DFT results

c-silicon, As_Si-Pt_Si pair, charge 0, spin 1/2, about Cs symmetry, nucleus: Si with 4 Si at 2.35 to 2.36 Å, 5.95 Å from the atom with the most spin, mean of 2 alike; r2SCAN on HSE06 geometries (remark: the isotropic part lacks core polarization); ²⁹Si isotropic hf coupling (Axx + Ayy + Azz)/3 -35.9 MHz; silicon-29 dipolar hyperfine coupling constant (A∥ − A_iso)/2 -4.48 MHz
α-quartz SiO2 [P3221], interstitial H next to interstitial O, charge 0, spin 1/2, about C1 symmetry, nucleus: Si with 4 O at 1.60 to 1.61 Å, 2.9 Å from the atom with the most spin; PBEsol on HSE06 geometries (remark: the isotropic part lacks core polarization); ²⁹Si isotropic hf coupling (Axx + Ayy + Azz)/3 2.77 MHz; silicon-29 dipolar hyperfine coupling constant (A∥ − A_iso)/2 -0.52 MHz
beta-silicon nitride, C_N-O_i pair, charge +2, spin 1/2, on the N site with 3 Si at a mean 1.73 Å, about C1 symmetry, nucleus: Si with 4 N at 1.71 to 1.94 Å, 2.79 Å from the atom with the most spin; DD-PBE0 on HSE06 geometries (remark: the isotropic part lacks core polarization); ²⁹Si isotropic hf coupling (Axx + Ayy + Azz)/3 -56.9 MHz; silicon-29 dipolar hyperfine coupling constant (A∥ − A_iso)/2 -4.58 MHz
4H-silicon carbide, F_C-V_Si pair, 4H polytype, charge +2, spin 3/2, on the hexagonal site of Si and the quasi-cubic site of C, about Cs symmetry, nucleus: Si with 4 C at 1.85 to 1.90 Å, 1.85 Å from the atom with the most spin, mean of 2 alike, the higher in isotropic coupling's size of 2 such; DD-PBE0 on HSE06 geometries (remark: a state with opposed spins is lower; not HSE06's ground state; the isotropic part lacks core polarization); ²⁹Si isotropic hf coupling (Axx + Ayy + Azz)/3 10.2 MHz; silicon-29 dipolar hyperfine coupling constant (A∥ − A_iso)/2 -0.14 MHz
Si2N2O [Cmc21], Fe on Si's site, charge -1, spin 5/2, about C1 symmetry, nucleus: Si with 1 O at 1.63 Å and 3 N at 1.67 to 1.74 Å, 2.98 Å from the atom with the most spin, mean of 2 alike; PBEsol on HSE06 geometries (remark: the isotropic part lacks core polarization); ²⁹Si isotropic hf coupling (Axx + Ayy + Azz)/3 -4.33 MHz; silicon-29 dipolar hyperfine coupling constant (A∥ − A_iso)/2 -0.58 MHz